First-principles data

fcc Rh Σ3(112)[1-10] symmetric tilt GB with Mn solute, substituting for Rh, 2.83 solute atoms per nm²; r2SCAN meta-GGA (remark: the solute's site lies off the boundary plane); min. Mn-Rh interatomic distance, d_min 2.65 angstrom; Bader charge qB of the Mn impurity 0.91 e; change in grain boundary normal expansion with respect to the clean boundary 0.00 angstrom; local magnetic moment on the Mn solute 3.66 μ_B
Pd hopping along the coincidence-site interface of Cu(111) with Si-terminated cubic 3C-SiC(111), matched at 13:9 surface cells, rotated by 13.9°, SiC strained by -1.4% and -1.4%; RPBE (remark: the same calculation in r2SCAN missed its lab check; an idealized interface); ΔE_seg (reference: most stable solute site in bulk Cu, negative = segregation favored) -0.26 eV
reaction Ti(N(CH3)2)4* → Ti(N(CH3)2)3* + N(CH3)2* on Si-terminated C54-TiSi2(111) precovered with 7.7 CH3 per nm², 1.82 nm² cell; harmonic transition-state theory on rev-vdW-DF2 (remark: this method missed its lab check on clean surfaces' barriers; the barrier may be too high, as the path starts above the reactants' lowest state; the surface itself rearranges; the layer rearranges into a higher form than its reference, and a lower one may exist; may be too fast, as any rise to the separated fragments isn't counted); log₁₀ of the reaction probability per gas-surface collision at 300 °C, without blocking by the layer -24.9
the reaction Ir(hfac)(CO)2(g) + 3/2 HCHO(g) → Ir(s) + 2 CF3CHO(g) + 1/2 C2H4(g) + 7/2 CO(g), hfac: hexafluoroacetylacetonate; ωB97M(2) with measured sublimation enthalpies (remark: the same calculation in ωB97M-V missed its lab check); ΔrH(298 K) 2.05 eV
Ga–N bond cleavage in Ga(OH)2(H2O)-NHGa(OH)2(H2O) (a cluster model of GaN) by HF together with H3O⁺ in aqueous solution, 3 further explicit waters, etchant at 1 mol/L, its parts already together, a path on which the metal first binds the new group; r²SCAN-D4/SMD//B3LYP-D4 (remark: this method missed its lab check; the change with temperature is unreliable; rough, as its top isn't a saddle; the metal has fewer neighbors than in many solids, so may react far more easily than its film; the metal may hold too few waters; ωB97M-V's barriers on metals are below measured ones; forms with a further bridge, which can be much lower, were left out); log10 of the Eyring rate constant per bond (s⁻¹) at 80 °C and 1 M preassociated etchant 2.8
Mg diffusion along the coincidence interface of Rh(111) with Si-terminated 3C-SiC(111), matched at 4:3 surface cells, rotated by 30°, SiC strained by 0.7% and 0.7%; GGA-PBEsol (remark: the same calculation in r2SCAN missed its lab check; an idealized interface); Ea along [-101], with any defect formation energy included 3.54 eV; Ea along [1-21], with any defect formation energy included 3.54 eV; activation energy difference relative to bulk diffusion, along the easiest direction -0.38 eV; activation energy in the easiest direction minus the bulk value, plus the segregation energy -0.68 eV
(101) surface of α-cristobalite SiO2 with 4.9 Q³ silanols/nm², band of the O-H stretch of OH bonded to Si (one mode per cell) at the reacting site after the step Sn-O-H* + HfCl4 → Sn-O-HfCl3* + HCl (earlier: SnCl4 binds at O-H and loses Cl as HCl, then H2O replaces the grafted group's Cl with OH, releasing HCl (three times)), 1.6 nm² cell; rev-vdW-DF2 (remark: the product may have lower forms); average bond length for the stretching mode 0.973 angstrom
the reaction MoOCl4* + Si* → MoOCl3* + SiCl* on Si-terminated Mo3Si(110) precovered with 8.9 Si per nm², 1.35 nm² cell; harmonic transition-state theory on rev-vdW-DF2 (remark: this method missed its lab check on clean surfaces' barriers; an adsorbed state may be short-lived; it may split as it lands; only an estimate, as no saddle converged; may be too fast, as any rise to the separated fragments isn't counted); lg(kf/s⁻¹) at 200 °C, site-normalised, unit coverages 12.7; lg(kf/s⁻¹) at 300 °C, site-normalised, unit coverages 12.9; lg(kf/s⁻¹) at 400 °C, site-normalised, unit coverages 12.9
Al(C2H5)3* → Al(C2H5)2* + C2H5* step on a mixed Al/Ni-terminated NiAl(110) slab carrying 0.6 co-adsorbed iPr-amd per nm², 1.64 nm² cell, iPr-amd: N,N'-diisopropylacetamidinate; r²SCAN+rVV10//rev-vdW-DF2 (remark: the same calculation in rev-vdW-DF2 missed its lab check on clean surfaces' barriers; the clean surface's cell may differ in width); ΔEa,app (covered − clean), with gas-phase reference states 0.00 eV
Ga2O3 glass, reaction Ga-O + H2 → Ga-H + H-O of one molecule with one Ga-O bond, at one 1.78 Å bond picked for a low transition state and for a low product, with the attacked Ga bonded to 4 O, and the leaving O to 2 Ga at an angle of 140° to the bond; PBE0-D3(BJ) on r²SCAN+rVV10 geometries (remark: barely checked against measurements; a learned potential made the glass; probably about 0.2 eV too low, to judge by coupled cluster on molecules; the search is unsure in glasses with a metal; reducing the cations instead may be far more favourable; the attacked bond doesn't fully break); TS energy (relative to the isolated molecule and bare glass) 0.58 eV; barrier height from the molecule's lowest-energy configuration adjacent to the bond 0.37 eV
the gas-phase dissociation WO2(OtBu)2⁻ → WO(OtBu)2⁻ + O; ωB97M-V//ωB97X-D3(BJ) (remark: not checked against measurements); dissociation energy at 0 K 7.18 eV
amorphous In-Ga oxide (In:Ga = 1:2), Ga atom (bonded to 4 O; 3.54 Å from the defect) at an O vacancy with one H 2.7 Å away (charge -1; as H on metal; the missing O was bonded to 1 In and 2 Ga; the metals nearest to the vacant site are Ga at 0.8 Å, In at 2.3 Å, Ga at 2.8 Å, Ga at 3.2 Å and Ga at 3.5 Å); LAK on r²SCAN geometries (remark: such values missed their lab check; a learned potential made the glass; metals trap two of the electrons, and in HSE06 such forms are almost never as stable as charge +1); ⁷¹Ga quadrupolar coupling constant C_Q 27.1 MHz
near-interfacial V_O in a stack of nitrided SiO2 on the polar basal planes of 4H-SiC, 2.1 Å into the amorphous SiO2 from interface 1, the Si face, (0001), of 4H-SiC against nitrided SiO2, total charge 0, reaction: Si-Si + H2O → Si-OH + H-Si; r²SCAN + harmonic transition-state theory (remark: one path at one site in one model; only H's modes are counted, with one too many at the saddle; no tunnelling; not checked against measurements); hydrogen/deuterium rate ratio of the forward reaction at 125 °C 2.1; hydrogen/deuterium rate ratio of the forward reaction at 400 °C 1.5; reverse H/D kinetic isotope effect at 125 °C 1.2; reverse H/D kinetic isotope effect at 400 °C 1.1
the reaction HCOOH* → HCOO* + H* on Ru(10-15) precovered with 5.9 C2H5 per nm², 1.35 nm² cell; RPBE//rev-vdW-DF2 (remark: the layer rearranges into a higher form than its reference, and a lower one may exist; the layer has a lower arrangement that the search missed; the search may have missed a lower arrangement of the layer; the reactant is unbound in this method, so this means little); activation energy from the adsorbed reactant 0.31 eV
α-Al2O3 (R-3c), C on O's site next to Ge on Al's site, charge +1, spin 1, about C1 symmetry, nucleus: Al with 5 O at 1.84 to 1.97 Å and 1 C at 1.98 Å, 1.98 Å from the atom with the most spin; r²SCAN on HSE06 geometries; quadrupole coupling constant CQ(²⁷Al) -5.43 MHz; spin density integrated over the atom's Voronoi cell 0.040 electrons
monoclinic ZrO2, titanium at the zirconium position paired with an oxygen self-interstitial, charge +1, spin 1/2, about C1 symmetry, nucleus: O with 1 O at 1.35 Å and 3 Zr at 2.20 to 2.78 Å, part of the defect and with the most spin; HSE06 hybrid DFT; ¹⁷O principal hyperfine coupling constant (smallest in magnitude) 53.1 MHz; principal component of A(¹⁷O) with the second-largest magnitude 56.3 MHz; principal component of A(¹⁷O) with the largest absolute value -250 MHz; core correction A1c to the ¹⁷O Fermi-contact hyperfine coupling 86.8 MHz
hafnon (HfSiO4), yttrium at the hafnium position paired with interstitial hydrogen, charge +1, spin 1/2, about C1 symmetry, nucleus: H with 1 O at 0.99 Å and 1 Y at 2.62 Å, part of the defect, 2.61 Å from the atom with the most spin; DD-PBE0 on HSE06 geometries; isotropic ¹H HFCC a_iso 0.08 MHz; T(¹H) (A∥ = A_iso + 2T) 2.90 MHz; spin density integrated over the atom's Voronoi cell 0.001 electrons
Si(100)(2×1) with two F atoms per dimer (one on each Si), etch step (*Si)2(*SiF)SiF + CF2(g) → (*Si)(*SiF)SiF-CF2-*Si (CF2 inserting into the Si-Si back bond), 1.18 nm² cell; HSE06-D3(BJ)//r²SCAN+rVV10 with a ωB97M-V cluster correction (remark: not checked against measurements); energy of adsorption before reaction (negative = favourable) -0.25 eV; energy of the product state with respect to the non-interacting reactants -1.60 eV
the reaction Co(iPr-amd)2* → Co(iPr-amd)* + iPr-amd* on Si-terminated CoSi2(111), iPr-amd: N,N'-diisopropylacetamidinate; harmonic transition-state theory on r²SCAN+rVV10//rev-vdW-DF2 (remark: the same calculation in rev-vdW-DF2 missed its lab check on barriers; may be bound too weakly, as this method favours another spin); log₁₀ of the forward rate constant kf (s⁻¹) at 200 °C 7.7; log₁₀ of the forward rate constant kf (s⁻¹) at 300 °C 8.5; log₁₀ of the forward rate constant kf (s⁻¹) at 400 °C 9.1; log10 of the reverse rate coefficient in s⁻¹ per surface site at 300 °C, for unit coverages of the reacting species -12.1
β-Si3N4(0001) functionalized with NH2 at 6.0/nm² and NH at 6.0/nm², band of the skeletal bend at CH bonded to two C and Ru (mixed with the bend of CH bonded to two C and Ru; skeletal bend at Ru bonded to five C and N; the higher in wavenumber of 2 such; 2 modes per cell) at the reacting site after the step N-H* + RuCp2 → N-Ru(C5H5)* + CpH, 1.5 nm² cell; r²SCAN+rVV10 (remark: not checked against measurements; the product may have lower forms); infrared band strength per cell for out-of-plane polarisation 0.3 km/mol
one Cl2 molecule on free-standing monolayer h-BN with a 13-atom hole of the three rings about one B, singly H-terminated at all 9 rim atoms; rev-vdW-DF2 on r²SCAN+rVV10 geometries (remark: r2SCAN+rVV10 missed its lab check on the few such cases measured); Ead at the equilibrium physisorption distance (negative means bound) -0.290 eV
HfO2(-111) (monoclinic, clean surface), O atom (bonded to C, and to Hf of the surface) of intact adsorbed EtCOOH, coverage 0.76 per nm²; r²SCAN ΔSCF on r²SCAN+rVV10 geometries (remark: not checked against measurements; at best metastable, as a reacted form is lower; a bond of the surface opens); core-level O 1s binding-energy shift relative to O bonded to C in gaseous EtCOOH -1.64 eV; initial-state part of the O 1s shift (relative to O bonded to C in gaseous EtCOOH) 0.25 eV; final-state (screening) part of the O 1s shift (relative to O bonded to C in gaseous EtCOOH) -1.89 eV
single niobium atom substituted into the copper lattice 3.7 Å beneath the (110) face; rev-vdW-DF2; Nb z-coordinate relative to the top atoms of the clean slab (positive towards vacuum) -3.68 angstrom; off-centre displacement of the niobium atom 0.06 angstrom; d_min(Nb–Cu) 2.58 angstrom; Bader charge of the niobium atom 0.96 e; largest shift in a host atom's position 0.15 angstrom
Hf0.5Zr0.5O2 on SiO2 (both amorphous), interstitial H (charge -1; 3.0 Å into the amorphous Hf0.5Zr0.5O2 from the interface; nearest its centre are H at 0.0 Å, Zr at 2.0 Å and Zr at 2.1 Å) in a stack; PBEsol on HSE06 geometries (remark: atoms' shifts narrowly missed their lab check; one small model of the interface); defect-induced initial-state Zr 3d core-level shift for one atom 2.0 Å from the defect center -0.43 eV; defect-induced initial-state Zr 3d core-level shift for one atom 2.1 Å from the defect center -0.17 eV; defect-induced O 1s core-level binding energy shift (initial-state approximation, mean of 2 atoms at 2.3 Å from the defect centre, lower-valued of 2 groups there) -0.35 eV; initial-state contribution to the defect-induced O 1s binding-energy shift ΔEB of an individual atom 2.3 Å from the defect center (algebraically higher of 2 distinct shifts at that distance) -0.27 eV; defect-induced initial-state O 1s core-level shift for one atom 2.4 Å from the defect center -0.15 eV; defect-induced initial-state Zr 3d core-level shift for one atom 2.4 Å from the defect center -0.01 eV